Calculations on a Ga atom (bonded to 4 O and 1 H; to 4 O without the defect; 1.77 Å from the defect) at an O vacancy with two H 4.2 and 7.2 Å away (charge +2; as one H on metal and a hydroxyl; the missing O was bonded to 3 Ga; the metals nearest to the vacant site are Ga at 1.9 Å, Ga at 2.2 Å, Ga at 2.3 Å, Ga at 3.0 Å and Ga at 3.0 Å) in indium gallium oxide (amorphous, 1 In per 5 Ga) with LAK on r2SCAN geometries (remark: such values missed their lab check; a learned potential made the glass) yield a gallium-71 quadrupolar coupling C_Q of -8.8 MHz.
With r²SCAN, we obtain for a Ga atom (bonded to 4 O; 3.60 Å from the defect) at an O vacancy (charge 0; the missing O was bonded to 3 Ga; nearest metals Ga at 1.4 Å, Ga at 1.6 Å, Ga at 2.3 Å, Ga at 3.1 Å and Ga at 3.6 Å) in amorphous Ga2O3 (remark: such values missed their lab check; a learned potential made the glass; the sign means little, as η is near 1) a gallium-71 quadrupolar coupling C_Q of 17.3 MHz and an asymmetry parameter of the nuclear quadrupole interaction of 0.96.
Calculations on a Ga atom (bonded to 5 O; 2.80 Å from the defect) at an O vacancy holding two H (charge +2; as one H on metal and a hydroxyl; the missing O was bonded to 2 Ga and 1 Zn; nearest metals Ga at 1.8 Å, Ga at 2.1 Å, Zn at 2.5 Å, Ga at 2.9 Å and Ga at 3.1 Å) in gallium zinc oxide (amorphous, 5 Ga per 1 Zn) with HSE06 on r2SCAN geometries (remark: such values missed their lab check; a learned potential made the glass) yield a gallium-71 quadrupolar coupling C_Q of 23.1 MHz.
Calculations on a Ga atom (bonded to 4 O; 3.06 Å from the defect) at an O vacancy (charge 0; the missing O was bonded to 3 Ga; nearest metals Ga at 2.2 Å, Ga at 2.3 Å, Ga at 2.3 Å, Zn at 2.8 Å and Ga at 3.1 Å) in amorphous phase of In-Ga-Zn-O with 1:4:1 cation stoichiometry with HSE06 on r2SCAN geometries (remark: such values missed their lab check; a learned potential made the glass; includes a lasting rearrangement of the glass) yield a gallium-71 quadrupolar coupling C_Q of -16.0 MHz.